Q: What does PBEsol on HSE06 geometries give for a defect pair of an aluminum monovacancy and a zirconium-for-aluminum substitution in aluminum nitride (AlN) (charge +1, spin 3/2, about Cs symmetry) (remark: the ground state is unsure)?
A: The net spin on all the Al atoms is 0.07 electrons, the net spin on all the N atoms is 2.93 electrons and the net spin on all the Zr atoms is 0.00 electrons.

Q: What does HSE06 hybrid DFT give for a technetium-for-aluminum substitution in α-aluminum oxide (charge +1, spin 3/2, about C3 symmetry)?
A: The net spin on all the Al atoms is 0.05 electrons, the net spin on all the O atoms is 0.57 electrons and the net spin on all the Tc atoms is 2.38 electrons.